Calculated properties

formula & case & method & mean length of the stretching bonds [Å] \\
\hline
(101) surface of α-cristobalite SiO2 with 4.9 Q³ silanols/nm² & band of the symmetric Ru-C stretch of CH bonded to two C and Ru (mixed with the skeletal bend at Ru bonded to seven C and O; one mode per cell) at the reacting site before the step O-Ru(C5H5)(CO)2* + H2O → O-Ru(OH)(CO)2* + CpH (earlier: RuCpEt(CO)2 binds at O-H and loses Et as C2H6), cell area 1.6 nm² & rev-vdW-DF2 & 2.293 \\